Computed values

Formula & Symmetry & System & Theory & Remark & Result \\
\hline
LiPt7 & Fm-3m & (111) top surface, current in that plane and perpendicular to [10-1], single crystal with fully diffuse surfaces & r²SCAN + a Boltzmann size-effect model & not checked against measurements; its bulk resistivity comes from a calculation that missed its lab check & square-wire resistivity at 295 K and 5 nm linewidth 22.4 micro-ohm cm; square-wire resistivity at 295 K and 10 nm linewidth 16.5 micro-ohm cm; square-wire resistivity at 295 K and 20 nm linewidth 13.6 micro-ohm cm \\
N/Rh(110) & - & 1.6 N atoms per nm², energetically preferred site & BEEF-vdW on rescaled rev-vdW-DF2 geometries & the same calculation in rev-vdW-DF2 missed its lab check on pure metals & reaction energy ΔE of NH$_3$(g) → N(ads) + 3/2 H$_2$(g) (ΔE < 0 exothermic) 0.76 eV \\
pristine Mo(110) & - & Cl atom (bonded to Al, and to Mo of the surface) of intact adsorbed AlCl3, 0.89 nm⁻² coverage & r²SCAN+rVV10 & at best metastable, as a reacted form is lower & chlorine–aluminum bond length 2.28 Å; adsorbate–surface Cl–Mo bond length 2.56 Å; height relative to the topmost heavy atom of the surface before adsorption 2.7 Å \\
RuAl (ruthenium monoaluminide) & Pm$\bar{3}$m, cubic & unsupported (110) film with a thickness of 2.95 nm, made, thickness: 14 atomic layers, adsorbate: F (ordered, top side only), coverage: 7.9 atoms/nm² & RPBE on rescaled r²SCAN geometries & functionals differ widely on its moments & maximum magnetic moment per atomic site 0.00 μB \\
gas-phase reaction SiMe3(StBu) → SiMe3(SH) + Me2C=CH2 & - & - & ωB97M(2)//PBE0-D3(BJ) & not checked against measurements & enthalpy change of the reaction at 298 K 68.8 kJ/mol \\
the reaction BH2Cl* → BHCl* + H* on Co(0001) & - & - & rev-vdW-DF2 & - & d(B–H) at the transition state for the bond being cleaved 1.73 Å; imaginary frequency of the transition state (magnitude, rigid slab) 602 cm^-1; net Bader charge of the adsorbate at the transition state -0.37 e; change in forward activation energy on including zero-point energy -0.11 eV \\
amorphous SiO$_2$ with 4.1 OH per 100 Å² of surface & - & reaction O-H* + MoO2Cl2 → O-MoO2Cl* + HCl at a full inhibitor layer of aniline (bound by aniline + OH* → C6H6N* + H2O; 3.4 per nm²), 1.45 nm² supercell, gas pressure 10 Pa & transition-state theory on r²SCAN+rVV10 & not checked against measurements; one patch of a glass that a learned potential made; the slab has a lower form; with estimated vibrations & log10(r$_{net}$ / s⁻¹) per site at 250 °C, competing reactions neglected -11.4; log10(r$_{net}$ / s⁻¹) per site at 400 °C, competing reactions neglected -8.9; log10(r$_{net}$ / s⁻¹) per site at 550 °C, competing reactions neglected -7.3 \\
reaction Al(dmap)I* → Al(dmap)* + I* on Al-terminated θ-CuAl2(001) & - & dmap: 1-dimethylamino-2-propoxide & r²SCAN+rVV10//rev-vdW-DF2 & this method puts whole depositions too far uphill & ΔE$_{rxn}$ (species adsorbed separately) 0.21 eV \\